At the DFT-PBEsol level, Ni3Sn2Sb2 [C2/m] shows a DOS within ~0.2 eV of EF of 0.430 states/eV per atom.
According to DFT-PBEsol, the (010) surface of Ni2GeSi [P21/m] (3.4 Å film) (remark: doubtful: the k-mesh, or the interpolation on it, may be too coarse) has a DOS within ~0.2 eV of EF of 0.612 states/eV per atom.
According to DFT-PBE, a (100)-oriented surface of Bi2TiZr2Mg [Immm] (film 4.2 angstroms in thickness) has a DOS within ~0.2 eV of EF of 1.223 states/eV per atom.
According to DFT-PBEsol, a (110)-oriented surface of ordered Zr0.5Hf0.5N [P4/mmm] (film 4.5 angstroms in thickness) has a DOS within ~0.2 eV of EF of 0.486 states/eV per atom.